Computed values

Q: What does r2SCAN+rVV10 give for Mo_3 cluster supported on a MoTe₂ monolayer (most stable configuration found, no reaction with the surface) (remark: this method missed its lab check; an atom lies within the surface; includes the cost of raising sunken adatoms to the surface; rests on an intact structure that is metastable against reacting with the surface; the flat form isn't level)?
A: The ΔE for detaching one adatom to infinite separation on the surface is -0.35 eV.